Calculated properties

formula & space group & system & method & remark & result \\
\hline
ZrO2 & P42/nmc & Ag on Zr's site, with the pure elements as reservoirs & HSE06 & a hybrid suits this metal reservoir poorly; not checked against measurements & formation energy E$_f$ of the defect with charge +1 for a Fermi level at the top of the valence band 11.69 eV \\
pseudomorphic Si$_{0.75}$Ge$_{0.25}$/Si(001) & - & Ge atom (bonded to 4 Si at 2.39 to 2.40 Å; 3.8 Å from the defect's centre; 6.2 Å into the Si0.75Ge0.25 from the other interface) at a Ge vacancy (charge 0; 7.6 Å into the Si0.75Ge0.25 from the interface) in a stack & r²SCAN ΔSCF on HSE06 geometries & atoms' shifts narrowly missed their lab check; one small model of the interface & Ge 2p BE shift vs. the same atom without the defect -0.11 eV \\